{"formula": "hydrogen interstitial defect in amorphous In-Ga-Zn oxide of metal composition In:Ga:Zn = 1:1:4", "case": "S3 (156-atom structural model)", "xc": "HSE06 + transition-state theory with r2SCAN prefactors", "remark": "a learned potential made the glass; the activation energy is too high, to judge by measurements", "activation energy of the defect's diffusivity at charge +1, 100 to 400 °C [eV]": 1.05, "lg(D0 / cm² s⁻¹), charge state +1, Arrhenius fit over 100–400 °C": -2.0}
{"formula": "oxidation by aqueous H2SO5 of the Si–Si bond in silicon modeled as a SiH(SiH3)2–SiH3 cluster", "case": "3 extra explicit H2O, preassociated etchant at 1 mol/L, concerted oxidation", "xc": "ωB97M-V/C-PCM//B3LYP-D4", "remark": "this method missed its lab check", "relative Gibbs energy of the pre-reactive complex (25 °C, separated reactants as zero) [kJ/mol]": 38.3, "Gibbs free energy change from the separated reactants to the product complex at 25 °C [kJ/mol]": -456.1}